Calculated properties

r2SCAN gives the random-alloy phase of (YxIn1−x)2O3 (x = 0.75) in Ia-3 a mean nearest neighbour distances (Y–O) of 2.28 Å and a mean nearest neighbour distances (In–O) of 2.22 Å.
r2SCAN+U gives the random-alloy phase of GdTixGa1−xO3 (x = 0.5) in Pnma a mean nearest neighbour distances (Ti–O) of 2.04 Å and a mean nearest neighbour distances (Ga–O) of 2.00 Å.
r2SCAN gives the random-alloy phase of CaLuAlO4 in Pnma a mean nearest neighbour distances (Lu–O) of 2.20 Å and a mean nearest neighbour distances (Al–O) of 1.99 Å.
r2SCAN+rVV10 gives the random-alloy phase of AgInxGa1−xTe2 (x = 0.75) in I-42d a mean nearest neighbour distances (In–Te) of 2.80 Å and a mean nearest neighbour distances (Ga–Te) of 2.64 Å.
r2SCAN+rVV10 gives the random-alloy phase of CdxMg1−xSe (x = 0.75) in P63mc a mean nearest neighbour distances (Cd–Se) of 2.64 Å and a mean nearest neighbour distances (Mg–Se) of 2.57 Å.
r2SCAN+U gives the random-alloy phase of Ca(VxSc1−x)2O4 (x = 0.125) in P21/c a mean nearest neighbour distances (V–O) of 2.07 Å and a mean nearest neighbour distances (Sc–O) of 2.12 Å.
r2SCAN+rVV10 predicts that the random-alloy phase of GaSe1−xSx (x = 0.896) in P63/mmc has a mean nearest neighbour distances (Ga–Se) of 2.43 Å and a mean nearest neighbour distances (Ga–S) of 2.33 Å.
r2SCAN gives the random-alloy phase of In5.333Sc0.667WO12 in R-3 a mean nearest neighbour distances (In–O) of 2.19 Å and a mean nearest neighbour distances (Sc–O) of 2.15 Å.
r2SCAN+rVV10 predicts that the random-alloy phase of CdxZn1−xTe (x = 0.371) in F-43m has a mean nearest neighbour distances (Cd–Te) of 2.80 Å and a mean nearest neighbour distances (Zn–Te) of 2.65 Å.
r2SCAN gives a random alloy of Cd0.5Zn0.5GeP2 in I-42d a mean nearest neighbour distances (Cd–P) of 2.53 Å and a mean nearest neighbour distances (Zn–P) of 2.39 Å.
r2SCAN gives the random-alloy phase of YxLa1−xB6 (x = 0.25) in Pm-3m a mean nearest neighbour distances (Y–B) of 3.03 Å and a mean nearest neighbour distances (La–B) of 3.04 Å.
r2SCAN predicts that the random-alloy phase of Ca3Ge0.476Pb0.524O in Pm-3m has a mean nearest neighbour distances (Ca–Ge) of 3.35 Å and a mean nearest neighbour distances (Ca–Pb) of 3.40 Å.